Relaxed structures from a DFT study of Hf(MeCp)2Me(OMe) adsorbed on TiN(111), with a full layer of O in the places of the next N, and H on one O in three

They can include metastable forms and reference structures, such as a clean host or a free molecule. Learned potentials proposed many of the starting structures, and made any amorphous part.

A slab (C14H27HfN63O43Ti84), relaxed in r2SCAN+rVV10 with the first 84 atoms held:
232
Lattice="13.6884 0 0 -6.8442 11.8545 0 0 0 34" pbc="T T F"
O 4.563 0 5
O 1.629 0.565 5
O 12.385 1.129 5
O 9.452 1.694 5
O 6.518 2.258 5
O 3.585 2.822 5
O 0.652 3.387 5
O -2.281 3.951 5
O 8.474 4.516 5
O 5.541 5.08 5
O 2.607 5.645 5
O -0.326 6.21 5
O -3.259 6.774 5
O 7.496 7.338 5
O 4.563 7.903 5
O 1.63 8.467 5
O -1.304 9.032 5
O -4.237 9.597 5
O 6.518 10.161 5
O 3.585 10.726 5
O 0.652 11.29 5
Ti 9.126 0 5.95
Ti 6.192 0.565 5.95
Ti 3.259 1.129 5.95
Ti 0.326 1.694 5.95
Ti 11.081 2.258 5.95
Ti 8.148 2.822 5.95
Ti 5.215 3.387 5.95
Ti 2.281 3.951 5.95
Ti -0.652 4.516 5.95
Ti 10.103 5.08 5.95
Ti 7.17 5.645 5.95
Ti 4.237 6.21 5.95
Ti 1.304 6.774 5.95
Ti -1.63 7.338 5.95
Ti -4.563 7.903 5.95
Ti 6.192 8.467 5.95
Ti 3.259 9.032 5.95
Ti 0.326 9.597 5.95
Ti -2.607 10.161 5.95
Ti -5.541 10.726 5.95
Ti 5.215 11.29 5.95
N 0 0 7.17
N 10.755 0.565 7.17
N 7.822 1.129 7.17
N 4.889 1.694 7.17
N 1.956 2.258 7.17
N -0.978 2.822 7.17
N 9.777 3.387 7.17
N 6.844 3.951 7.17
N 3.911 4.516 7.17
N 0.978 5.08 7.17
N -1.956 5.645 7.17
N 8.8 6.21 7.17
N 5.867 6.774 7.17
N 2.933 7.338 7.17
N 0 7.903 7.17
N -2.933 8.467 7.17
N 7.822 9.032 7.17
N 4.889 9.597 7.17
N 1.956 10.161 7.17
N -0.978 10.726 7.17
N -3.911 11.29 7.17
Ti 4.563 0 8.389
Ti 1.629 0.565 8.389
Ti 12.385 1.129 8.389
Ti 9.452 1.694 8.389
Ti 6.518 2.258 8.389
Ti 3.585 2.822 8.389
Ti 0.652 3.387 8.389
Ti -2.281 3.951 8.389
Ti 8.474 4.516 8.389
Ti 5.541 5.08 8.389
Ti 2.607 5.645 8.389
Ti -0.326 6.21 8.389
Ti -3.259 6.774 8.389
Ti 7.496 7.338 8.389
Ti 4.563 7.903 8.389
Ti 1.63 8.467 8.389
Ti -1.304 9.032 8.389
Ti -4.237 9.597 8.389
Ti 6.518 10.161 8.389
Ti 3.585 10.726 8.389
Ti 0.652 11.29 8.389
N 9.124 0.002 9.612
N 6.199 0.565 9.614
N 3.262 1.125 9.613
N 0.326 1.696 9.612
N 11.088 2.259 9.612
N 8.15 2.819 9.613
N 5.213 3.387 9.615
N 2.29 3.951 9.614
N -0.649 4.513 9.612
N 10.102 5.082 9.612
N 7.177 5.645 9.614
N 4.24 6.205 9.613
N 1.304 6.775 9.612
N -1.622 7.339 9.613
N -4.561 7.898 9.611
N 6.191 8.468 9.613
N 3.265 9.031 9.612
N 0.327 9.592 9.612
N -2.608 10.163 9.612
N -5.533 10.725 9.611
N 5.216 11.285 9.611
Ti 10.759 0.564 10.831
Ti 4.893 1.689 10.839
Ti 1.963 2.257 10.835
Ti -0.971 2.823 10.85
Ti 9.784 3.384 10.834
Ti 6.847 3.95 10.836
Ti 0.985 5.076 10.835
Ti -1.951 5.643 10.834
Ti 5.873 6.77 10.839
Ti 2.938 7.336 10.836
Ti 0.008 7.9 10.848
Ti -2.927 8.464 10.832
Ti 7.825 9.029 10.833
Ti 4.892 9.594 10.848
Ti 1.962 10.157 10.833
Ti -0.974 10.723 10.835
Ti -6.839 11.85 10.829
Ti 7.826 1.129 10.851
Ti 3.918 4.518 10.852
Ti 8.806 6.209 10.853
Ti -3.905 11.289 10.851
N 1.645 0.557 12.063
N 12.39 1.141 12.061
N 9.444 1.688 12.067
N 6.532 2.247 12.07
N 3.59 2.825 12.075
N 0.645 3.383 12.066
N -2.267 3.941 12.068
N 8.48 4.526 12.069
N 5.533 5.074 12.072
N 2.623 5.633 12.07
N -0.319 6.22 12.068
N -3.266 6.768 12.065
N 7.507 7.328 12.069
N 4.57 7.913 12.07
N 1.621 8.462 12.066
N -1.292 9.024 12.067
N -4.23 9.603 12.061
N 6.511 10.154 12.063
N 3.597 10.715 12.063
N 0.658 11.3 12.067
N -2.291 11.85 12.07
Ti 0.39 1.644 13.236
Ti 5.279 3.331 13.25
Ti 10.169 5.028 13.249
Ti 1.372 6.72 13.246
Ti -1.704 7.313 13.247
Ti -4.549 7.976 13.24
Ti 3.186 9.003 13.249
Ti 0.345 9.673 13.247
Ti -5.595 10.7 13.242
Ti 5.231 11.366 13.236
Ti 2.347 11.8 13.247
Ti 6.118 0.536 13.253
Ti 3.274 1.185 13.277
Ti 11.006 2.229 13.252
Ti 8.167 2.9 13.252
Ti 2.207 3.92 13.254
Ti -0.632 4.594 13.252
Ti 7.097 5.617 13.258
Ti 4.257 6.287 13.253
Ti 6.26 8.419 13.251
Ti -2.558 10.124 13.252
O 0.009 0.002 14.248
O 10.765 0.559 14.265
O 4.897 1.688 14.276
O 1.957 2.254 14.271
O 9.786 3.383 14.267
O 6.851 3.947 14.271
O 0.986 5.078 14.27
O -1.948 5.647 14.269
O 5.878 6.777 14.279
O 2.94 7.337 14.272
O -2.921 8.468 14.265
O 7.83 9.033 14.275
O 1.963 10.158 14.268
O -0.966 10.719 14.262
O 7.83 1.125 14.382
O -0.97 2.816 14.381
O 3.917 4.511 14.385
O 8.811 6.2 14.378
O 0.006 7.899 14.382
O 4.891 9.602 14.385
O -3.928 11.271 14.389
H 7.839 1.126 15.345
H -0.962 2.798 15.343
H 3.918 4.501 15.348
H 8.833 6.19 15.345
H 0.027 7.882 15.343
H 4.845 9.641 15.347
H -4.019 11.134 15.382
H 6.652 10.857 16.059
H -3.571 7.915 16.198
H 7.454 7.529 16.423
H 1.276 1.186 16.475
H -2.097 9.901 16.474
H -2.128 11.664 16.593
O -3.931 10.744 16.979
C -2.508 10.742 17.043
C -4.111 7.71 17.114
C 6.628 10.822 17.138
C 8.171 7.521 17.234
C 0.968 1.244 17.518
H 0.261 2.075 17.617
H 5.608 8.895 17.614
H -1.507 8.12 17.897
C 6.088 9.801 17.956
C -6.507 11.825 17.975
H 1.847 1.494 18.116
H -2.158 10.686 18.078
Hf -5.123 9.718 18.233
C -3.54 7.664 18.401
C 7.884 7.334 18.611
C -2.082 7.697 18.721
H -1.715 6.682 18.894
H 6.908 7.165 19.038
C 9.09 7.456 19.327
C 6.33 10.151 19.302
C 7.006 11.396 19.311
H -1.868 8.276 19.62
C -4.036 10.376 20.089
H -3.906 11.465 20.058
H 0.493 0.07 20.191
H 6.065 9.569 20.173
H -3.04 9.933 20.171
H 9.203 7.391 20.399
H -4.561 10.149 21.022

A slab (C14H27HfN63O43Ti84), relaxed in r2SCAN+rVV10 with the first 84 atoms held:
232
Lattice="13.6884 0 0 -6.8442 11.8545 0 0 0 34" pbc="T T F"
O 4.563 0 5
O 1.629 0.565 5
O 12.385 1.129 5
O 9.452 1.694 5
O 6.518 2.258 5
O 3.585 2.822 5
O 0.652 3.387 5
O -2.281 3.951 5
O 8.474 4.516 5
O 5.541 5.08 5
O 2.607 5.645 5
O -0.326 6.21 5
O -3.259 6.774 5
O 7.496 7.338 5
O 4.563 7.903 5
O 1.63 8.467 5
O -1.304 9.032 5
O -4.237 9.597 5
O 6.518 10.161 5
O 3.585 10.726 5
O 0.652 11.29 5
Ti 9.126 0 5.95
Ti 6.192 0.565 5.95
Ti 3.259 1.129 5.95
Ti 0.326 1.694 5.95
Ti 11.081 2.258 5.95
Ti 8.148 2.822 5.95
Ti 5.215 3.387 5.95
Ti 2.281 3.951 5.95
Ti -0.652 4.516 5.95
Ti 10.103 5.08 5.95
Ti 7.17 5.645 5.95
Ti 4.237 6.21 5.95
Ti 1.304 6.774 5.95
Ti -1.63 7.338 5.95
Ti -4.563 7.903 5.95
Ti 6.192 8.467 5.95
Ti 3.259 9.032 5.95
Ti 0.326 9.597 5.95
Ti -2.607 10.161 5.95
Ti -5.541 10.726 5.95
Ti 5.215 11.29 5.95
N 0 0 7.17
N 10.755 0.565 7.17
N 7.822 1.129 7.17
N 4.889 1.694 7.17
N 1.956 2.258 7.17
N -0.978 2.822 7.17
N 9.777 3.387 7.17
N 6.844 3.951 7.17
N 3.911 4.516 7.17
N 0.978 5.08 7.17
N -1.956 5.645 7.17
N 8.8 6.21 7.17
N 5.867 6.774 7.17
N 2.933 7.338 7.17
N 0 7.903 7.17
N -2.933 8.467 7.17
N 7.822 9.032 7.17
N 4.889 9.597 7.17
N 1.956 10.161 7.17
N -0.978 10.726 7.17
N -3.911 11.29 7.17
Ti 4.563 0 8.389
Ti 1.629 0.565 8.389
Ti 12.385 1.129 8.389
Ti 9.452 1.694 8.389
Ti 6.518 2.258 8.389
Ti 3.585 2.822 8.389
Ti 0.652 3.387 8.389
Ti -2.281 3.951 8.389
Ti 8.474 4.516 8.389
Ti 5.541 5.08 8.389
Ti 2.607 5.645 8.389
Ti -0.326 6.21 8.389
Ti -3.259 6.774 8.389
Ti 7.496 7.338 8.389
Ti 4.563 7.903 8.389
Ti 1.63 8.467 8.389
Ti -1.304 9.032 8.389
Ti -4.237 9.597 8.389
Ti 6.518 10.161 8.389
Ti 3.585 10.726 8.389
Ti 0.652 11.29 8.389
N 9.125 0.001 9.612
N 6.2 0.565 9.611
N 3.261 1.125 9.612
N 0.325 1.695 9.613
N 11.088 2.258 9.614
N 8.15 2.819 9.612
N 5.214 3.39 9.612
N 2.289 3.952 9.613
N -0.65 4.511 9.612
N 10.102 5.082 9.613
N 7.178 5.646 9.613
N 4.24 6.206 9.612
N 1.304 6.775 9.612
N -1.622 7.338 9.612
N -4.561 7.9 9.613
N 6.192 8.47 9.614
N 3.267 9.033 9.613
N 0.329 9.592 9.611
N -2.609 10.162 9.612
N -5.535 10.726 9.613
N 5.216 11.286 9.614
Ti 10.758 0.562 10.838
Ti 4.895 1.691 10.829
Ti 1.959 2.257 10.834
Ti 9.782 3.384 10.835
Ti 6.85 3.953 10.833
Ti 0.984 5.076 10.834
Ti -1.951 5.644 10.833
Ti 5.873 6.771 10.835
Ti 2.938 7.338 10.836
Ti 0.007 7.901 10.85
Ti -2.927 8.463 10.834
Ti 7.826 9.032 10.837
Ti 1.964 10.158 10.834
Ti -0.973 10.723 10.828
Ti -6.839 11.851 10.837
Ti 7.828 1.129 10.851
Ti -0.973 2.82 10.852
Ti 3.917 4.516 10.851
Ti 8.805 6.21 10.851
Ti 4.895 9.595 10.852
Ti -3.908 11.289 10.85
N 1.642 0.552 12.069
N 12.391 1.139 12.07
N 9.443 1.686 12.068
N 6.53 2.249 12.06
N 3.591 2.833 12.065
N 0.644 3.381 12.068
N -2.268 3.941 12.067
N 8.479 4.524 12.069
N 5.533 5.076 12.067
N 2.621 5.634 12.068
N -0.32 6.22 12.068
N -3.267 6.768 12.067
N 7.509 7.327 12.07
N 4.569 7.915 12.07
N 1.624 8.46 12.065
N -1.291 9.02 12.062
N -4.233 9.608 12.068
N 6.512 10.157 12.073
N 3.594 10.719 12.073
N 0.659 11.299 12.062
N -2.287 11.85 12.06
Ti 6.13 0.541 13.247
Ti 3.279 1.201 13.244
Ti 0.394 1.64 13.249
Ti 11.006 2.228 13.249
Ti 5.279 3.333 13.242
Ti -0.633 4.594 13.25
Ti 10.169 5.027 13.244
Ti 1.37 6.72 13.247
Ti -4.542 7.981 13.25
Ti 6.258 8.413 13.249
Ti 0.343 9.668 13.235
Ti -2.547 10.11 13.238
Ti 8.159 2.881 13.251
Ti 2.206 3.923 13.252
Ti 7.095 5.612 13.254
Ti 4.257 6.289 13.25
Ti -1.704 7.311 13.253
Ti 3.181 9.007 13.254
Ti -5.614 10.698 13.268
Ti 5.23 11.368 13.252
Ti 2.331 11.812 13.264
O 0.004 0 14.273
O 10.758 0.564 14.277
O 4.9 1.693 14.261
O 1.968 2.255 14.27
O 9.788 3.388 14.263
O 6.848 3.946 14.275
O 0.986 5.078 14.271
O -1.949 5.642 14.27
O 5.875 6.769 14.273
O 2.94 7.336 14.271
O -2.922 8.467 14.269
O 7.829 9.026 14.273
O 1.956 10.157 14.274
O -0.964 10.719 14.257
O 7.807 1.12 14.381
O -0.972 2.819 14.381
O 3.917 4.514 14.377
O 8.806 6.206 14.383
O 0.007 7.9 14.384
O 4.892 9.594 14.385
O -3.898 11.29 14.369
H -0.966 2.813 15.343
H 3.926 4.507 15.34
H 8.814 6.216 15.345
H 0.023 7.883 15.347
H 4.894 9.59 15.347
H -3.761 11.343 15.33
H 7.655 1.156 15.369
H 9.054 2.568 16.232
H -1.983 11.216 16.198
H 0.391 10.112 16.323
H 2.681 11.564 16.48
H 4.068 0.918 16.566
H 5.326 3.259 16.639
H 7.782 3.572 16.939
C 4.498 0.009 16.999
O 7.43 1.528 16.972
C 8.324 2.625 17.042
H 3.835 3.798 17.437
C 0.419 10.236 17.397
C 2.769 11.313 17.537
C 4.914 3.679 17.565
H 3.516 10.516 17.623
H -3.121 11.336 17.568
H 5.354 4.669 17.703
H 8.869 2.625 17.991
H 10.006 0.327 18.069
H -1.536 9.397 18.068
C 1.472 10.85 18.109
Hf 6.282 0.537 18.27
C -0.604 9.88 18.318
C 5.192 2.791 18.739
H 3.338 1.58 18.881
C 4.327 1.795 19.252
H 7.243 3.375 19.368
C 6.382 2.738 19.505
C 1.07 10.933 19.465
C -0.2 10.301 19.598
C 4.981 1.124 20.31
H 1.661 11.346 20.269
C 6.262 1.71 20.466
H -0.753 10.177 20.516
H 4.568 0.324 20.905
H 7 1.441 21.206
